Computed values

Formula, Space group, Case, Theory, Remark, IP [eV]
magnesium tetraphosphide(001), "P21/c, #14", "Mg termination above P, from the bulk band edges", HSE06, -, 4.34
Y3AlO6, R-3, "(10-11) surface, ending in half a plane of Y over O, from the bulk band edges", r2SCAN, -, 5.18
silver sesquioxide(111), "Fdd2, #43", "O termination above AgO, from the bulk band edges", r2SCAN, -, 7.16
SmMoO4F(10-2), "P21/c, #14", "O termination above F and 2 O, from the bulk band edges", HSE06, 4f levels left out, 8.82
Na2CdCl4(010), "Pbam, #55", "Cl termination above Na, from the bulk band edges", HSE06, -, 7.69
bismuth sulphide(0001), "R-3m, #166", "S termination above Bi, from the bulk band edges", HSE06, -, 6.54
BaPdS2(130), "Cmcm, #63", "S termination above BaS, from the bulk band edges", r2SCAN+rVV10, -, 4.39
Mg4TiN4(10-1), "P-1, #2", "Mg termination above N, Mg, N, Mg and MgN, from the bulk band edges", HSE06, -, 4.77